1. CH₃C(CH₂)O_ads on molybdenum (110): rev-vdW-DF2 net Bader charge on the adsorbate -1.03 e, work function change on adsorption (one adsorbate per 1.12 nm²) -0.45 eV, highest harmonic wavenumber of the adsorbate 3025 cm-1
2. H2 adsorbed on Ir(111) precovered with 3.9 C per nm², 1.03 nm² cell: rev-vdW-DF2 (remark: an adsorbed state may be short-lived; only a state on top of the layer, and a chemisorbed one may have been missed) net Bader charge on the adsorbate -0.01 e, work function change on adsorption 0.00 eV, highest harmonic wavenumber of the adsorbate 4288 cm-1
3. EtNH2 adsorbed on bare Cu(111), coverage 1.14 per nm², intact: r2SCAN+rVV10 net Bader charge on the adsorbate 0.08 e, work function change on adsorption -1.21 eV
4. 1,3-dimethylimidazol-2-ylidene adsorbed on TiN(111), with a full layer of NH in the places of the next N, coverage 1.08 per nm², intact: r2SCAN+rVV10 (remark: an idealized termination) net Bader charge on the adsorbate 0.01 e, work function change on adsorption -0.10 eV
5. Ru(PhEt)(chd) adsorbed on Ru(0001) precovered with 1.3 PhEt per nm², 1.59 nm² cell, PhEt: ethylbenzene, chd: 1,3-cyclohexadiene: rev-vdW-DF2 net Bader charge on the adsorbate -0.28 e, work function change on adsorption -0.40 eV, highest harmonic wavenumber of the adsorbate 3074 cm-1
6. CH3CH2CHC adsorbed on Al-terminated γ-TiAl(110): rev-vdW-DF2 net Bader charge on the adsorbate -2.02 e, work function change on adsorption (one adsorbate per 1.37 nm²) -0.12 eV, highest harmonic wavenumber of the adsorbate 3008 cm-1
7. RuCp2 adsorbed on Si0.5Ge0.5(100), with OH on each dimer's Si and H on its Ge, on alternate sides of the row, coverage 0.82 per nm², intact: r2SCAN+rVV10 (remark: one random arrangement of the alloy) net Bader charge on the adsorbate 0.05 e, vacuum level shift on adsorption -0.56 eV
8. SOCl₂ on mono-Cl-terminated Si(100)-(2×1), both dimer atoms carrying one Cl each, coverage 0.85 per nm², intact: r2SCAN+rVV10 (remark: at best metastable, as a reacted form is lower in r2SCAN+rVV10) net Bader charge on the adsorbate -0.01 e, vacuum level shift on adsorption 0.40 eV
9. HNMe2 adsorbed on bare α-Al2O3(0001), coverage 0.73 per nm², intact: r2SCAN+rVV10 net Bader charge on the adsorbate 0.03 e, vacuum level shift on adsorption -0.73 eV
10. HfCl4 adsorbed on α-quartz SiO2(10-10) with 7.6 vicinal silanols per nm², coverage 0.76 per nm², intact: r2SCAN+rVV10 net Bader charge on the adsorbate 0.00 e, vacuum level shift on adsorption 0.58 eV
11. CO adsorbed on Rh(111) precovered with 7.9 O per nm², 1.01 nm² cell: rev-vdW-DF2 (remark: the layer rearranges into a higher form than its reference, and a lower one may exist; the search may have missed a lower arrangement of the layer) net Bader charge on the adsorbate -0.03 e, work function change on adsorption -0.01 eV, highest harmonic wavenumber of the adsorbate 2030 cm-1
12. BH₃ adsorbed on the hydroxylated monoclinic HfO₂ (1̄11) surface (2.3 terminal OH/nm² and 2.3 bridging OH/nm²), coverage 0.76 per nm², intact: r2SCAN+rVV10 net Bader charge on the adsorbate 0.08 e, vacuum level shift on adsorption 0.22 eV
13. AlMe2Cl adsorbed on β-Si3N4(0001) with 6.0 Cl and 6.0 NH per nm², coverage 0.67 per nm², intact: r2SCAN+rVV10 (remark: at best metastable, as a reacted form is lower in r2SCAN+rVV10) net Bader charge on the adsorbate 0.01 e, vacuum level shift on adsorption 0.20 eV
14. CH on N-terminated ε-TaN(101̄1): rev-vdW-DF2 net Bader charge on the adsorbate -1.19 e, work function change on adsorption (one adsorbate per 1.12 nm²) -0.01 eV, highest harmonic wavenumber of the adsorbate 2960 cm-1
15. CH₃C(CH₂)(CH₃)N adsorbed on the Si-terminated (101̄1) surface of hexagonal MoSi₂: rev-vdW-DF2 net Bader charge on the adsorbate -1.71 e, work function change on adsorption (one adsorbate per 1.07 nm²) -0.61 eV, highest harmonic wavenumber of the adsorbate 3019 cm-1
16. SiMe3(NEt2) adsorbed on Co(0001), with a full layer of H in fcc hollows, coverage 1.19 per nm², intact: r2SCAN+rVV10 net Bader charge on the adsorbate 0.01 e, work function change on adsorption -0.25 eV, magnitude of the adsorbate's Hirshfeld spin moment 0.00 μB
17. hydrogen atom bound to the bare silver(111) surface, coverage 0.87 per nm²: r2SCAN+rVV10 net Bader charge on the adsorbate -0.24 e, work function change on adsorption 0.03 eV, magnitude of the adsorbate's Hirshfeld spin moment 0.00 μB
18. surface-bound Mo(PF₃)₄ on silicon-terminated Mo₃Si(110): rev-vdW-DF2 net Bader charge on the adsorbate -0.34 e, work function change on adsorption (one adsorbate per 2.03 nm²) 0.46 eV, highest harmonic wavenumber of the adsorbate 848 cm-1